amorphous InZnO_x (In/Zn = 1/1), In atom (bonded to 5 O at 2.05 to 2.45 Å), defect-free, quenched sample 2 by r²SCAN with semicore states (remark: such values missed their lab check, which had only other elements; a learned potential made the glass; the sign means little, as η is near 1) → C_Q (e²qQ/h) of ¹¹⁵In -225 MHz
amorphous In-Ga-Zn-O (In:Ga:Zn = 3:1:2), In atom (bonded to 4 O; 3.06 Å from the defect) at interstitial H (charge -1; as a hydroxyl; nearest metals In at 2.6 Å, In at 2.7 Å, In at 3.0 Å, In at 3.0 Å and In at 3.1 Å) by r²SCAN (remark: such values missed their lab check, which had only other elements; a learned potential made the glass; the structure isn't a minimum in HSE06; it may ionize in a larger cell; metals trap two of the electrons, and in HSE06 such forms are almost never as stable as charge +1; includes a lasting rearrangement of the glass) → C_Q (e²qQ/h) of ¹¹⁵In -470 MHz, electric field gradient asymmetry parameter 0.35
InGaZnO4 in a low-density amorphous state at 4.75 g/cm³, In atom (bonded to 6 O at 2.13 to 2.43 Å), defect-free, quenched sample 3 by HSE06 on r²SCAN geometries (remark: such values missed their lab check, which had only other elements; a learned potential made the glass; the sign means little, as η is near 1) → C_Q (e²qQ/h) of ¹¹⁵In 101 MHz
amorphous In-Ga-Zn oxide (In:Ga:Zn = 2:2:1), In atom (neighbours O at 2.10, 2.14, 2.15 and 2.18 Å; H at 1.98 Å; nearest metal Ga at 3.21 Å; 1.98 Å from the defect) at interstitial H (charge -1; as H on metal; nearest metals In at 2.0 Å, Ga at 2.1 Å, In at 2.2 Å, Ga at 2.6 Å and Ga at 3.0 Å) by LAK on r²SCAN geometries (remark: such values missed their lab check, which had only other elements; a learned potential made the glass; usually not the lowest form at this charge) → C_Q (e²qQ/h) of ¹¹⁵In 165 MHz, electric field gradient asymmetry parameter 0.76
amorphous InZnO_x (In/Zn = 5/1), In atom (bonded to 6 O; 3.93 Å from the defect) at interstitial H (charge -1; as H on metal; nearest metals In at 1.9 Å, In at 1.9 Å, In at 2.1 Å, In at 3.0 Å and In at 3.2 Å) by HSE06 on r²SCAN geometries (remark: such values missed their lab check, which had only other elements; a learned potential made the glass; usually not the lowest form at this charge) → C_Q (e²qQ/h) of ¹¹⁵In 213 MHz
amorphous InZnO_x (In/Zn = 1/3), In atom (bonded to 5 O; 2.50 Å from the defect) at an O vacancy holding two H (charge +2; as one H on metal and a hydroxyl; the missing O was bonded to 1 In and 3 Zn; nearest metals Zn at 1.9 Å, Zn at 1.9 Å, In at 2.4 Å, Zn at 2.5 Å and Zn at 3.0 Å) by r²SCAN (remark: such values missed their lab check, which had only other elements; a learned potential made the glass) → C_Q (e²qQ/h) of ¹¹⁵In 258 MHz, electric field gradient asymmetry parameter 0.19
amorphous In-Ga-Zn-O (In:Ga:Zn = 4:2:3), In atom (bonded to 7 O at 2.15 to 2.40 Å), defect-free, quenched sample 3 by r²SCAN with semicore states (remark: such values missed their lab check, which had only other elements; a learned potential made the glass) → C_Q (e²qQ/h) of ¹¹⁵In -130 MHz
amorphous In-Ga-Zn-O (In:Ga:Zn = 1:2:1), In atom (bonded to 4 O; 3.92 Å from the defect) at interstitial H (charge -1; as a hydroxyl; nearest metals Ga at 2.4 Å, In at 2.5 Å, Ga at 3.0 Å, In at 3.3 Å and Ga at 3.3 Å) by r²SCAN (remark: such values missed their lab check, which had only other elements; a learned potential made the glass; metals trap two of the electrons, and in HSE06 such forms are almost never as stable as charge +1; includes a lasting rearrangement of the glass) → C_Q (e²qQ/h) of ¹¹⁵In -256 MHz, electric field gradient asymmetry parameter 0.83